Computed values

HSE run on corundum (alumina), missing O atom (V(O)), charge state +1, total spin 1/2, approximate point group C2 finished: total spin population on the Al atoms = 0.67 electrons, total spin population on the O atoms = 0.33 electrons
r²SCAN on HSE06 geometries run on wurtzite aluminum nitride, P-on-N substitution (P(N)), charge state +3, total spin 1/2, approximate point group C1 (remark: a lower, rearranged state exists) finished: total spin population on the Al atoms = 0.14 electrons, total spin population on the N atoms = 0.36 electrons, total spin population on the P atoms = 0.50 electrons